Simulation summary

formula	space group	system	functional	result
Sb2V2P3Cl3	No. 25	-	DFT (PBE)	N(E) within ~0.2 eV of EF 0.622 states/eV per atom; spin polarisation of the electronic states near the Fermi level 47.58 %; max. atomic spin moment ms 1.693 Bohr magnetons
ScYOsMg	No. 216	-	DFT (PBEsol)	E_f -0.2 eV atom⁻¹
Ti3Pd4NiSi8	No. 6	-	DFT (PBE)	cell parameter a 4.927 Å; b lattice parameter 3.582 Å; lattice parameter c 13.42 Å; ρ 6.037 g/cm^3; mean nearest-neighbour (NN) spacing 2.439 Å; conventional unit cell angle β 98.04 deg
PbFCl-type BaHBr	-	using the BaFBr cell parameters	HSE06@PBE	computed energy band gap 4.3 eV
Ru2PdNiSi4	Pm	-	SevenNet-0 (machine-learned potential)	frequency of the lowest Γ-point optical mode (negative values denote imaginary frequencies) 90.65 cm-1
Mg2ZnO3	No. 47	under 6 GPa	MACE-MPA-0 (machine-learned potential)	volume 9 Å3/atom
ordered Ga0.6Al0.4P	No. 160	-	r2SCAN+D4	electron band mass 0.36 m₀
TiMo4Cr3N8	No. 156	under 6 GPa	DFT (PBEsol)	N(E) within ~0.4 eV of EF 0.524 states/eV per atom